Simulation summary

Within DFT-r2SCAN, Y$_4$ScS$_4$ (I4/m, #87) is found to have an average volume of yttrium atoms by Bader partitioning of 18.4 Å³, an average volume of scandium atoms by Bader partitioning of 17.8 Å³ and an average volume of sulfur atoms by Bader partitioning of 26.8 Å³.

Within r²SCAN+U, BiCo4O8 (C2/m) is found to have an average volume of bismuth atoms by Bader partitioning of 20.0 Å³, an average volume of cobalt atoms by Bader partitioning of 7.0 Å³ and an average volume of oxygen atoms by Bader partitioning of 12.8 Å³.

Within DFT-r2SCAN, Sr5Au2In (I4/mcm) is found to have an average volume of strontium atoms by Bader partitioning of 24.9 Å³, an average volume of gold atoms by Bader partitioning of 43.0 Å³ and an average volume of indium atoms by Bader partitioning of 71.2 Å³.

Within DFT-r2SCAN, Mg$_{12}$InGa$_3$ (P4/mmm, #123) is found to have an average volume of magnesium atoms by Bader partitioning of 10.2 Å³, an average volume of indium atoms by Bader partitioning of 53.1 Å³ and an average volume of gallium atoms by Bader partitioning of 51.4 Å³.

Y$_2$Ru$_2$In$_3$ (C2/m, #12) was studied in DFT-r2SCAN, where its average volume of yttrium atoms by Bader partitioning equals 16.4 Å³, its average volume of ruthenium atoms by Bader partitioning equals 24.6 Å³ and its average volume of indium atoms by Bader partitioning equals 22.9 Å³.

RbInSb (C2/m, #12) was studied in r²SCAN+rVV10, where its average volume of rubidium atoms by Bader partitioning equals 29.0 Å³, its average volume of indium atoms by Bader partitioning equals 30.2 Å³ and its average volume of antimony atoms by Bader partitioning equals 45.5 Å³.

CuInTe$_2$ (Pmn2$_1$, #31) was studied in r²SCAN+rVV10, where its average volume of copper atoms by Bader partitioning equals 17.2 Å³, its average volume of indium atoms by Bader partitioning equals 25.1 Å³ and its average volume of tellurium atoms by Bader partitioning equals 38.7 Å³.

Within DFT-r2SCAN, Y$_2$Pd$_3$PtGa$_4$ (P$\bar{4}$m2, #115) is found to have an average volume of yttrium atoms by Bader partitioning of 15.9 Å³, an average volume of palladium atoms by Bader partitioning of 21.7 Å³, an average volume of platinum atoms by Bader partitioning of 23.3 Å³ and an average volume of gallium atoms by Bader partitioning of 15.5 Å³.

La$_2$CoCuGa (P2$_1$/m, #11) was studied in DFT-r2SCAN, where its average volume of lanthanum atoms by Bader partitioning equals 26.0 Å³, its average volume of cobalt atoms by Bader partitioning equals 19.5 Å³, its average volume of copper atoms by Bader partitioning equals 23.1 Å³ and its average volume of gallium atoms by Bader partitioning equals 20.2 Å³.

Ti$_4$C$_3$Sb (P6$_3$/mmc, #194) was studied in DFT-r2SCAN, where its average volume of titanium atoms by Bader partitioning equals 8.7 Å³, its average volume of carbon atoms by Bader partitioning equals 13.2 Å³ and its average volume of antimony atoms by Bader partitioning equals 24.9 Å³.

Within r²SCAN+rVV10, Sr$_3$CaPa$_2$P$_6$ (C2/m, #12) is found to have an average volume of strontium atoms by Bader partitioning of 19.3 Å³, an average volume of calcium atoms by Bader partitioning of 13.9 Å³, an average volume of protactinium atoms by Bader partitioning of 20.5 Å³ and an average volume of phosphorus atoms by Bader partitioning of 33.1 Å³.

Pd2MnIn (Fm-3m) was studied in DFT-r2SCAN, where its average volume of palladium atoms by Bader partitioning equals 18.6 Å³, its average volume of manganese atoms by Bader partitioning equals 11.8 Å³ and its average volume of indium atoms by Bader partitioning equals 15.8 Å³.

Within DFT-r2SCAN, Pd8Cu3 (C2/m) is found to have an average volume of palladium atoms by Bader partitioning of 15.2 Å³ and an average volume of copper atoms by Bader partitioning of 11.2 Å³.

Y$_2$IrZnC (P4/mmm, #123) was studied in DFT-r2SCAN, where its average volume of yttrium atoms by Bader partitioning equals 15.7 Å³, its average volume of iridium atoms by Bader partitioning equals 26.4 Å³, its average volume of zinc atoms by Bader partitioning equals 26.1 Å³ and its average volume of carbon atoms by Bader partitioning equals 11.7 Å³.

Ni$_{12}$GeSb$_3$ (P4/mmm, #123) was studied in DFT-r2SCAN, where its average volume of nickel atoms by Bader partitioning equals 11.2 Å³, its average volume of germanium atoms by Bader partitioning equals 12.8 Å³ and its average volume of antimony atoms by Bader partitioning equals 16.1 Å³.

Within r²SCAN+rVV10, Ba$_2$AuAt (R$\bar{3}$m, #166) is found to have an average volume of barium atoms by Bader partitioning of 31.8 Å³, an average volume of gold atoms by Bader partitioning of 46.4 Å³ and an average volume of astatine atoms by Bader partitioning of 58.3 Å³.

Within DFT-r2SCAN, Sr2Zn5Sn (Cmcm) is found to have an average volume of strontium atoms by Bader partitioning of 19.4 Å³, an average volume of zinc atoms by Bader partitioning of 20.7 Å³ and an average volume of tin atoms by Bader partitioning of 37.4 Å³.

Mg$_2$CuAl (P4mm, #99) was studied in DFT-r2SCAN, where its average volume of magnesium atoms by Bader partitioning equals 11.6 Å³, its average volume of copper atoms by Bader partitioning equals 25.1 Å³ and its average volume of aluminum atoms by Bader partitioning equals 20.9 Å³.

Within DFT-r2SCAN, CaZn2Si2O7·H2O (Aea2) is found to have an average volume of calcium atoms by Bader partitioning of 12.2 Å³, an average volume of zinc atoms by Bader partitioning of 10.7 Å³, an average volume of hydrogen atoms by Bader partitioning of 1.7 Å³, an average volume of silicon atoms by Bader partitioning of 2.8 Å³ and an average volume of oxygen atoms by Bader partitioning of 15.6 Å³.

Within DFT-r2SCAN, Y$_4$Ge$_2$SeS (P2/m, #10) is found to have an average volume of yttrium atoms by Bader partitioning of 16.0 Å³, an average volume of germanium atoms by Bader partitioning of 34.1 Å³, an average volume of selenium atoms by Bader partitioning of 32.7 Å³ and an average volume of sulfur atoms by Bader partitioning of 30.3 Å³.

Cr$_{2}$Se$_{6}$Tl$_{2}$U (C2/m) was studied in r²SCAN+rVV10, where its average volume of thallium atoms by Bader partitioning equals 31.0 Å³, its average volume of chromium atoms by Bader partitioning equals 11.0 Å³, its average volume of uranium atoms by Bader partitioning equals 20.2 Å³ and its average volume of selenium atoms by Bader partitioning equals 30.4 Å³.

Hf$_2$RuZn (P4/mmm, #123) was studied in DFT-r2SCAN, where its average volume of hafnium atoms by Bader partitioning equals 14.3 Å³, its average volume of ruthenium atoms by Bader partitioning equals 23.3 Å³ and its average volume of zinc atoms by Bader partitioning equals 17.5 Å³.

La$_2$Ni$_5$Ga$_3$ (Ibam, #72) was studied in DFT-r2SCAN, where its average volume of lanthanum atoms by Bader partitioning equals 20.8 Å³, its average volume of nickel atoms by Bader partitioning equals 15.6 Å³ and its average volume of gallium atoms by Bader partitioning equals 15.9 Å³.

Within r²SCAN+U, FeAlF$_5$ (Immm, #71) is found to have an average volume of iron atoms by Bader partitioning of 10.2 Å³, an average volume of aluminum atoms by Bader partitioning of 3.0 Å³ and an average volume of fluorine atoms by Bader partitioning of 13.9 Å³.

Within DFT-r2SCAN, LaAuZn$_2$Ge (Imm2, #44) is found to have an average volume of lanthanum atoms by Bader partitioning of 22.5 Å³, an average volume of gold atoms by Bader partitioning of 24.2 Å³, an average volume of zinc atoms by Bader partitioning of 15.9 Å³ and an average volume of germanium atoms by Bader partitioning of 21.1 Å³.

Y$_2$CS (P6$_3$/mmc, #194) was studied in DFT-r2SCAN, where its average volume of yttrium atoms by Bader partitioning equals 14.3 Å³, its average volume of carbon atoms by Bader partitioning equals 21.1 Å³ and its average volume of sulfur atoms by Bader partitioning equals 27.1 Å³.

Within DFT-r2SCAN, Nb$_2$VFe$_3$ (P6$_3$/mmc, #194) is found to have an average volume of niobium atoms by Bader partitioning of 15.5 Å³, an average volume of vanadium atoms by Bader partitioning of 11.5 Å³ and an average volume of iron atoms by Bader partitioning of 13.7 Å³.

La$_4$Co$_3$Cu (Pmm2, #25) was studied in DFT-r2SCAN, where its average volume of lanthanum atoms by Bader partitioning equals 25.0 Å³, its average volume of cobalt atoms by Bader partitioning equals 20.8 Å³ and its average volume of copper atoms by Bader partitioning equals 21.0 Å³.

Within DFT-r2SCAN, Th$_3$Au$_4$ (R$\bar{3}$, #148) is found to have an average volume of thorium atoms by Bader partitioning of 22.4 Å³ and an average volume of gold atoms by Bader partitioning of 26.4 Å³.

Within DFT-r2SCAN, CaMg$_3$Pd (Pnma, #62) is found to have an average volume of calcium atoms by Bader partitioning of 17.5 Å³, an average volume of magnesium atoms by Bader partitioning of 15.9 Å³ and an average volume of palladium atoms by Bader partitioning of 53.2 Å³.

CsMnMo2O8 (C2/m) was studied in r²SCAN+U, where its average volume of cesium atoms by Bader partitioning equals 37.1 Å³, its average volume of manganese atoms by Bader partitioning equals 7.8 Å³, its average volume of molybdenum atoms by Bader partitioning equals 11.4 Å³ and its average volume of oxygen atoms by Bader partitioning equals 17.9 Å³.

LaCuZn$_3$ (P6$_3$/mmc, #194) was studied in DFT-r2SCAN, where its average volume of lanthanum atoms by Bader partitioning equals 22.7 Å³, its average volume of copper atoms by Bader partitioning equals 14.9 Å³ and its average volume of zinc atoms by Bader partitioning equals 18.5 Å³.